Crystal, Space group, Case, Functional, Remark, Result
BaPt₄Al₄ (100) surface, #87, 8.7 Å film, r2SCAN+SOC, doubtful, density of states within about 0.2 eV of the Fermi energy 0.468 states/eV per atom
Pt₄Cu₃Al (100) surface, #12, 9.9 Å film, r2SCAN meta-GGA, -, density of states within about 0.2 eV of the Fermi energy 0.344 states/eV per atom
BaCoNiP2, I-4m2, "(100) surface, 5.7 Å film", DFT (PBEsol), -, density of states within about 0.2 eV of the Fermi energy 0.441 states/eV per atom
ruthenium monoboride (RuB), #109, "(110) surface, 7.0 Å film", r2SCAN meta-GGA, -, density of states within about 0.2 eV of the Fermi energy 0.702 states/eV per atom
NbRhNi, Amm2, -, HSEsol, -, density of states within about 0.2 eV of the Fermi energy 0.392 states/eV per atom
Ir₄CuAl₅ (110) surface, #123, 8.4 Å film, DFT (PBEsol), -, density of states within about 0.2 eV of the Fermi energy 0.400 states/eV per atom
MgNi₂Al (110) surface, #225, 6.2 Å film, r2SCAN meta-GGA, -, density of states within about 0.2 eV of the Fermi energy 0.549 states/eV per atom
Sc₄PS₄ (110) surface, #87, 17.3 Å film, vdW-DF2, -, density of states within about 0.2 eV of the Fermi energy 0.350 states/eV per atom
WPd₄ (001) surface, #87, 5.7 Å film, WC, -, density of states within about 0.2 eV of the Fermi energy 0.929 states/eV per atom
BaSrF₂ (112̄0) surface, #166, 8.8 Å film, r2SCAN-L, -, density of states within about 0.2 eV of the Fermi energy 0.338 states/eV per atom
HfAu₄Ga, #65, -, DFT (PBEsol), -, "density of states within about 0.2 eV of the Fermi energy 0.245 states/eV per atom; G_Hill 29.72 GPa; Young's modulus (Voigt–Reuss–Hill average) 83.90 GPa; νH 0.411; longitudinal sound velocity vl (polycrystalline) 3.448 km/s; speed of sound (shear waves, polycrystal) 1.338 km/s"
FePt₂ (001) surface, #141, 17.2 Å film, HSE06 hybrid DFT, "doubtful: the cells may be in different spin or electronic states, so their differences needn't come from the stated change", density of states within about 0.2 eV of the Fermi energy 0.350 states/eV per atom; spin polarisation in the vicinity of the Fermi level -22.20 %; largest local magnetic moment (spin contribution) 3.786 Bohr magnetons
Ni2Cu, C2/c, "(100) surface, 9.5 Å film", DFT (PBEsol), -, density of states within about 0.2 eV of the Fermi energy 1.637 states/eV per atom; spin polarisation in the vicinity of the Fermi level -75.57 %; largest local magnetic moment (spin contribution) 0.589 Bohr magnetons
AgCu₉ (100) surface, #12, 12.1 Å film, r2SCAN+D4, -, density of states within about 0.2 eV of the Fermi energy 0.312 states/eV per atom
Heusler UNi₂In, -, -, HSE06 hybrid DFT, -, density of states within about 0.2 eV of the Fermi energy 0.963 states/eV per atom; average vF 2.342 10⁵ m/s
Nb4GaGe, P4/mcc, "(101) surface, 10.0 Å film", DFT (PBEsol), -, density of states within about 0.2 eV of the Fermi energy 0.829 states/eV per atom